Simulation summary

Task: estimate the DFT-PBEsol result for In3GaSb2As2 (space group P3m1).
Answer: shear modulus (Hill average) 22.24 GPa, Young's modulus (Hill average) 57.94 GPa, elastic constant C11 77.77 GPa, elastic constant C12 36.25 GPa, elastic constant C13 27.62 GPa and elastic constant C33 102.7 GPa

Q: What does r2SCAN+rVV10 give for Pb2SO (space group Pmc21)?
A: The mean electron mass is 0.36 m_e.